DFT results

DFT (PBEsol) run on In3 Mg3 Pt1 Rh2 (No. 189) finished: cell volume per atom = 17.4 Å³ per atom
hybrid DFT (HSE06) run on Cd2 Hg1 S4 Zn1 (No. 156) finished: cell volume per atom = 24.2 Å³ per atom
TM run on GaAlPSb (Pmm2) finished: cell volume per atom = 24.0 Å³ per atom
DFT-LDA run on Bi2 Br1 I1 S2 (No. 25) (remark: doubtful: it relaxed to a cell whose proportions differ from the given one's by over 8%) finished: cell volume per atom = 30.9 Å³ per atom
AM05 run on Al1 As4 In3 (No. 38) finished: cell volume per atom = 26.9 Å³ per atom
PET-OMat-S (machine-learned potential) run on Ag2 Pd1 Sc3 (No. 123) finished: cell volume per atom = 19.6 Å³ per atom
DFT (r2SCAN) run on wurtzite magnesium selenide (No. 186) finished: cell volume per atom = 26.3 Å³ per atom
DFT (r2SCAN) run on Ba5 Mg1 (No. 189) finished: cell volume per atom = 54.8 Å³ per atom
OFR2 run on Al1 Li2 (No. 63) finished: cell volume per atom = 16.2 Å³ per atom
DFT (r2SCAN) run on LiAgGa2Te4 (I-4), +3.6% uniaxial strain along [110] finished: cell volume per atom = 30.7 Å³ per atom
PET-OMAD-S (machine-learned potential) run on As1 In3 N2 (No. 119) finished: cell volume per atom = 19.1 Å³ per atom
DFT-LDA run on Al2 Pt1 V1 (No. 123) finished: cell volume per atom = 13.8 Å³ per atom